DFT results

At the optB88-vdW level, a Fe_Ir center in D019 MoIr3 (1/18 substitution) shows an electronic density of states near the Fermi level (within about 0.4 eV) of 0.646 states/eV per atom, a spin polarization near the Fermi level of 3.03 %, a total spin moment per cell of 0.951 μ_B and a largest local spin magnetic moment μ_spin of 1.418 μ_B.
According to HSE12, a Zn_Al center in Pt2Al (Pnma, orthorhombic) (1/8 substitution) has an electronic density of states near the Fermi level (within about 0.4 eV) of 0.257 states/eV per atom.
According to HSE06+D3(BJ), a Sb_S center (site 4 of 4) in V2TaMoS8 (P-6m2, hexagonal) (1/24 substitution) has an electronic density of states near the Fermi level (within about 0.4 eV) of 0.197 states/eV per atom, a spin polarization near the Fermi level of -32.90 %, a total spin moment per cell of 5.536 μ_B and a largest local spin magnetic moment μ_spin of 1.028 μ_B.
According to DFT-HSE06, a V_Cu (q = 0) center in CaCu6O8 (Fm-3m, cubic) (supercell of 30 atoms) has an electronic density of states near the Fermi level (within about 0.4 eV) of 0.270 states/eV per atom.
At the DFT-PBEsol level, TaMo4Si3 (C2/c) shows an electronic density of states near the Fermi level (within about 0.4 eV) of 0.631 states/eV per atom.
At the r²SCAN-L level, a H_i (q = 0) center in Ca2Ir2GaSi (P4mm, tetragonal) (supercell of 24 atoms) shows an electronic density of states near the Fermi level (within about 0.4 eV) of 0.350 states/eV per atom.
According to DFT-PBEsol, Fe5CoNi4 (P4/mmm, tetragonal) has an electronic density of states near the Fermi level (within about 0.4 eV) of 0.991 states/eV per atom, a spin polarization near the Fermi level of -19.12 % and a largest local spin magnetic moment μ_spin of 2.587 μ_B.
According to DFT-r2SCAN, Ca2Ni3CuGa4 (P-4m2, tetragonal) has an electronic density of states near the Fermi level (within about 0.4 eV) of 0.533 states/eV per atom.
At the rMS-RPBEl level, AgCu2 (Fd-3m, cubic) shows an electronic density of states near the Fermi level (within about 0.4 eV) of 0.314 states/eV per atom.
According to DFT-HSE06, Pt3Cu2Al10 (I4/mmm, tetragonal) has an electronic density of states near the Fermi level (within about 0.4 eV) of 0.309 states/eV per atom.
According to DFT-PBEsol, a neutral Au-on-Zr antisite in Zr3RhNiAuZn3 (P3) (27-atom cell) has an electronic density of states near the Fermi level (within about 0.4 eV) of 0.618 states/eV per atom.
According to DFT-HSE06, ZrTiWTe6 (P312, trigonal) has an electronic density of states near the Fermi level (within about 0.4 eV) of 0.429 states/eV per atom.